The reaction AlCl3 → AlCl2* + Cl* at a full inhibitor layer of butanethiol (bound by BuSH → C4H9S* + ½ H2; 6.1 per nm²), less one molecule per cell, on clean W(110) (surface cell area 1.48 nm², p = 10 Pa) was studied in transition-state theory on r2SCAN+rVV10 (remark: not checked against measurements; from a constrained structure, not a true saddle; the inhibitors move aside, over an unknown barrier; the rate leaves out the wait in a deeper state, so may be far too fast; the reference layer relaxed to a lower form; the top may be a constrained point on the way into the layer; with estimated vibrations), where its log10 of the first-order pre-exponential factor for reaction of the adsorbed species in s⁻¹ at 250 °C equals 12.1 and its log10 of the forward rate constant from the adsorbed state (s⁻¹) at 250 °C equals 3.5.

Within transition-state theory on HSE06-D3(BJ)//r2SCAN+rVV10, tetrakis(dimethylamido)molybdenum adsorbed on a-HfO<sub>2</sub> slab with 6.7 surface OH per nm² (1.19 nm² of surface per supercell) (remark: not checked against measurements; a structure isn't fully relaxed; one patch of a glass that a learned potential made) is found to have an activation energy for molecular desorption from the Arrhenius equation at 250 °C of 1.26 eV, a log10 of the rate constant for non-dissociative desorption in s⁻¹ at 150 °C of 8.4 and a log10 of the rate constant for non-dissociative desorption in s⁻¹ at 250 °C of 11.2.

The reaction [C5H7O2]* + Mo(CO)6 → [C5H7O2]Mo(CO)5* + CO at a full inhibitor layer of acetylacetone (enol) (bound by Hacac → C5H7O2* + ½ H2; 3.4 per nm²) on bare TiN(100) (1.78 nm² cell, gas at 10 Pa) was studied in transition-state theory on optB88-vdW//r2SCAN+rVV10 (remark: not checked against measurements; from a constrained structure, not a true saddle; its electronic state is in doubt; the final products' energy is unknown; with estimated vibrations), where its log10 of the site-normalised net rate (s⁻¹) at 150 °C, parallel reactions not considered equals -46.2, its log10 of the site-normalised net rate (s⁻¹) at 250 °C, parallel reactions not considered equals -37.7 and its log10 of the site-normalised net rate (s⁻¹) at 350 °C, parallel reactions not considered equals -32.0.

The reaction C10H23Si* + H2 → C10H24Si + H* at a full inhibitor layer of (dimethylamino)dimethyl(octyl)silane (bound by SiMe2(nOct)(NMe2) + H* → SiC10H23* + C2H7N; 0.7 per nm²) on methylated amorphous SiO<sub>2</sub> with 2.8 Si-CH<sub>3</sub>/nm² and 1.4 OH/nm² (model of SiOCH) (1.45 nm² of surface per supercell) was studied in HSE06-D3(BJ)//r2SCAN+rVV10 (remark: r2SCAN+rVV10 missed its lab check on layers' densities and losses; crowded by its periodic images; one patch of a glass that a learned potential made; the slab may have a lower form), where its activation barrier from the adsorbed state equals 2.64 eV and its E<sub>TS</sub> − E(separated reactants) equals 2.54 eV.

Tricarbonyl(trimethylenemethane)ruthenium adsorbed on a full inhibitor layer of diethyl disulfide (bound by Et2S2 → 2 C2H5S*; 2.5 per nm²), less one molecule per cell, on bare Ru(0001) (1.57 nm² cell) was studied in r2SCAN+rVV10 (remark: not checked against measurements), where its energy change on adsorption of the intact molecule (negative if bound) equals -1.55 eV.

The reaction Ru(EtCp)2 → Ru(EtCp)* + EtCp* (Ru(EtCp)2 = bis(ethylcyclopentadienyl)ruthenium) at a full inhibitor layer of 1,3-diisopropylimidazol-2-ylidene (bound by IiPr → IiPr*; 1.3 per nm²) on clean Cu(111) (1.48 nm² of surface per supercell) was studied in r2SCAN+rVV10, where its shortest of the 5 reacting Ru–C distances at the transition state equals 3.34 Å, its TS Ru–C distance (reacting, longest of 5) equals 4.72 Å, its transition-state Ru–Cu distance (reacting atoms) equals 3.38 Å and its transition-state C–Cu distance (reacting atoms) equals 2.63 Å.